Calculated properties

Compound; Space group; Case; Method; Remark; Result
NO on Si-terminated NbSi₂(101̄2); -; -; detailed balance with unit sticking on rev-vdW-DF2; "this method missed its lab check on binding energies; the surface itself rearranges; some starts fell apart, so it may be short-lived"; "desorption rate constant at 200 °C, log10(k/s⁻¹) -12.9; desorption rate constant at 300 °C, log10(k/s⁻¹) -7.7; desorption rate constant at 400 °C, log10(k/s⁻¹) -4.0"
gas-phase electron-impact dissociative ionization e + GeCl₃(NSi₂H₆) → GeCl₂(NSi₂H₆)⁺ + Cl + 2e; -; -; PBE0-D3(BJ)//ωB97X-D3(BJ); not checked against measurements; 0 K thermochemical threshold energy 11.40 eV
amorphous InGaZnO4 with 6.9 OH per nm²; -; etch step *Ga + *OH + HF(g) + NH3(g) → *Ga-F + H2O(g) + NH3(g) (HF turning OH into H2O, with NH3 as the proton's relay, with its F going to Ga), 1.16 nm² cell; ωB97M-V//r²SCAN+rVV10; "not checked against measurements; one patch of a glass that a learned potential made; the surface is metastable, as it has a lower form"; "co-adsorption energy of both molecules before reaction (negative if bound) -1.36 eV; energy change of reaction, separated reactants to products after desorption -0.34 eV; lowest reaction energy found among the sites, separated reactants to separated products -0.38 eV"
β-Si₃N₄ (0001) surface without adsorbates; -; "surface Si atom (bonded to 3 N, and to C of the adsorbate; 0.1 Å below the adsorbate-free surface's top heavy atom) beside reacted CH4 (split into CH3 (on Si) and H (on N)), coverage 0.67 × 10¹⁴ cm⁻²"; HSE06 ΔSCF on r²SCAN+rVV10 geometries; "its lab check passed, but had no case like this; the surface is metastable, as it has a lower form; other products may be lower"; "silicon 2p3/2 ionisation energy referred to the adsorbate-free surface's vacuum level after calibration against a single measured line 105.93 eV; binding energy offset of the silicon 2p3/2 photoemission peak from the substrate's own peak -0.89 eV"
bare α-Al2O3(0001); -; "C atom (in C2H5; bonded to 2 H and C, and to Al of the surface) of reacted ZnEt2 (split into C2H5Zn (on O) and C2H5 (on Al)), coverage 0.73 per nm²"; PBEsol ΔSCF on r²SCAN+rVV10 geometries; "not checked against measurements; other products may be lower"; core-level C 1s binding-energy shift (relative to C bonded to 2 H, C and Zn in gaseous ZnEt2) -1.72 eV
an isolated pair of neutral Zn and Bi atoms; -; lowest electronic state found; scalar-relativistic r²SCAN; -; "E_HOMO at R = 0.35 Å -3.90 eV; E_HOMO at R = 0.4 Å -4.07 eV; E_HOMO at R = 0.45 Å -2.34 eV; E_HOMO at R = 0.5 Å -2.07 eV; E_HOMO at R = 0.6 Å -2.07 eV; E_HOMO at R = 0.7 Å -1.89 eV"
InGaZnO₄ (space group R3m) doped with 3.1×10²¹ cm⁻³ Zr on 25% of the Zn sites; -; gallium and zinc occupying different crystal layers, neutral dopant superlattice, r2SCAN cell parameters of the undoped host, SOC excluded; TASK on r²SCAN geometries; not checked against measurements; "host-core-aligned shift of the conduction band minimum (CBM) with doping -0.287 eV; band-unfolding weight of the CBM state 95 %; proportion of the CBM wavefunction residing on Zr 1.4 %"
t-HfO₂ (112) slab in vacuum (P42/nmc, 8 cation layers); -; ε_∥ = +1.5% (biaxial), both faces clean, (hkl) in the 3.6 × 3.6 × 5.2 Å setting; one-shot HSE06 on r²SCAN+rVV10 orbitals and geometries; "not checked against measurements; it may have no barrier to the lower form; only metastable"; "surface formation energy (mean of both faces, relative to the equally strained crystal) 1.64 J/m^2; formation energy from unstrained monoclinic (P21/c) bulk 647.4 meV per cation"
a-InGaZnO (In:Ga:Zn = 3:2:1); -; "H atom (of a hydroxyl; nearest O at 0.979 and 1.93 Å; its O has In at 2.10 Å (which has 5 O), Zn at 2.17 Å (5 O), In at 2.41 Å (4 O)) at interstitial H (charge -1; as a hydroxyl; nearest metals Zn at 2.3 Å, In at 2.5 Å, Ga at 2.6 Å, In at 2.8 Å and In at 3.4 Å)"; DFT-r2SCAN; "such values missed their lab check, which had only other elements; a learned potential made the glass; it may ionize in a larger cell; metals trap two of the electrons, and in HSE06 such forms are almost never as stable as charge +1"; "C_Q(²H) 0.257 MHz; quadrupolar asymmetry 0.01"
LaIrSi; P2₁3; r²SCAN geometry; r²SCAN + Boltzmann transport with a constant mean free path; this method missed its lab check; "Hall carrier concentration n_H at 295 K (from the magnitude of the mean R_H) 0.733 ×10²² cm⁻³; Hall mobility at 295 K normalized to a 1 nm mean free path 2.53 cm² V⁻¹ s⁻¹"
α-cristobalite SiO₂(101) with single silanols (one OH per surface Si) at 4.9 per nm²; -; reaction O-H* + Hf(NEtMe)4 → O-Hf(NEtMe)3* + HNEtMe (first ligand exchange), 1.63 nm² slab cell; rev-vdW-DF2//r²SCAN+rVV10; "r2SCAN+rVV10 missed its lab check on barriers; a barrierless path may exist; a lower path may exist"; "energy barrier measured from the adsorbed state 0.02 eV; apparent activation energy (TS relative to the separated reactants) -1.11 eV"
bare Co(0001) surface; -; "reaction MoO2Cl2 → MoO2Cl* + Cl* at a full inhibitor layer of ethanol (bound by EtOH → C2H5O* + ½ H2; 5.4 per nm²), lateral cell area: 1.47 nm²"; r²SCAN+rVV10; "not checked against measurements; the inhibitors move aside, over an unknown barrier"; ΔE_rxn (separated reactants → adsorbed products) -1.68 eV
a-InGaZnO (In:Ga:Zn = 5:1:3); -; "O atom (bonded to 3 In and 1 Zn; 2.69 Å from the defect) at an O vacancy holding one H (charge +1; as H on metal; the missing O was bonded to 3 In and 1 Zn; nearest metals In at 1.9 Å, In at 2.5 Å, In at 2.5 Å, Zn at 2.6 Å and In at 3.3 Å)"; DFT-r2SCAN; "such values missed their lab check; a learned potential made the glass; includes a lasting rearrangement of the glass"; "¹⁷O quadrupolar coupling constant C_Q 2.91 MHz; quadrupolar asymmetry 0.87"
reaction AlH(EtCp)* → Al(EtCp)* + H* on Al/Ir-terminated IrAl(110); -; -; optB88-vdW//rev-vdW-DF2; this method puts whole depositions too far uphill; reaction energy for separately adsorbed reactants and products -0.67 eV
N at the Σ3 (112)[1-10] symmetric tilt grain boundary in fcc Cu; -; interstitial, 1.6 solute atoms per nm²; r²SCAN + Landauer transport; "this method missed its lab check on pure metals' clean boundaries; may not be converged"; "impurity-induced excess boundary resistance (resistance × area) 0.258 fΩ m²; area-specific resistance 0.363 fΩ m²; ⟨R⟩, average electron reflection probability 29.0 %; Landauer–Büttiker conductance per unit area 0.7998 ×10¹⁵ S/m²"
gas-phase reaction WF4(OH)2 → WF3(OH)2 + F; -; -; a collision-limit estimate on ωB97M(2)//PBE0-D3(BJ); not checked against measurements; "maximum possible log10 k∞ at 200 °C, k∞ in s⁻¹ -32.7; maximum possible log10 k∞ at 300 °C, k∞ in s⁻¹ -24.0; maximum possible log10 k∞ at 400 °C, k∞ in s⁻¹ -18.0"